Simulation summary

ScMo₅ in C2/m, monoclinic by hybrid DFT (HSE06) → lowest zone-center optical phonon frequency (negative if imaginary) 144.9 cm^-1
KAgZn₃O₄ in Cm, monoclinic, +0.8% biaxial strain parallel to (010) by MACE-MPA-0 (machine-learned potential) → volume 14 Å^3/atom